Calculations on Nb2BS MAX phase with r²SCAN yield a calculated energy gap of 0.00 eV. Calculations on ScYTe2 in P-3m1 with r²SCAN yield a bulk modulus B0 of 65 GPa. Calculations on the (201) surface of Cs2VSe3 in Cmcm with r²SCAN yield a surface energy of 0.18 J/m². With r²SCAN, we obtain for Co2LiSi in Fm-3m a calculated density of 6.42 g/cc, an E_hull (compound itself excluded from the hull) of 8 meV atom⁻¹, a crystal binding energy relative to isolated atoms of 4.22 eV atom⁻¹ and an electronic density of states at the Fermi level N(EF) of 0.34 per eV per atom.